Simulation summary

[PBEsol] LaCo3Pd2 (Cmmm), -2% uniaxial strain along [010]: theoretical band gap = 0.00 eV
[HSE06] ScInN2 (R3m), +1.5% uniaxial strain along [0001], other dimensions held: theoretical band gap = 2.14 eV
[HSE06] anatase HfO2 (I4_1/amd): theoretical band gap = 6.08 eV [experiment: HfO2 (phase not stated): band gap 6.0 eV (gate dielectric)]
[HSE06] niobium oxide (NbO) (P-6m2): theoretical band gap = 0.00 eV [experiment: NbO (phase not stated): band gap 0 eV (a metal, no gap)]
[HSE06] Hg2Be3S2Te3 (Imm2): theoretical band gap = 0.83 eV
[LDA] ordered In0.5Ga0.5S0.75Se0.25 (P3m1), under an applied pressure of 4.5 GPa: theoretical band gap = 0.80 eV
[HSE06] AgCu2SbTe4 (I-42m) (remark: doubtful): theoretical band gap = 0.37 eV
[PBEsol] KHClI (Pm), at 8 GPa: theoretical band gap = 3.14 eV
[r2SCANh] AgAuBr2Cl2 (P-1): theoretical band gap = 1.23 eV
[HSE06] La3Y3Bi3Te2Se (Cm): theoretical band gap = 0.00 eV
[HSE06] Zn2Pb2BiAsSb2 (P1): theoretical band gap = 0.00 eV
[optB86b-vdW] ZrCu3 (P63/mmc): theoretical band gap = 0.00 eV